Computed values

At the r2SCAN level, YZrAu₂ [Amm2] shows an Im ε_inter at ħω = 0.5 eV of 65, an Im ε_inter at ħω = 0.75 eV of 49, an Im ε_inter at ħω = 1 eV of 36, an Im ε_inter at ħω = 1.25 eV of 28, an Im ε_inter at ħω = 1.5 eV of 23 and an Im ε_inter at ħω = 2 eV of 16.
According to r2SCAN, Ti5MoBi2 [I4/mmm] has an Im ε_inter at ħω = 0.5 eV of 44, an Im ε_inter at ħω = 0.75 eV of 31, an Im ε_inter at ħω = 1 eV of 30, an Im ε_inter at ħω = 1.25 eV of 34, an Im ε_inter at ħω = 1.5 eV of 26 and an Im ε_inter at ħω = 2 eV of 24.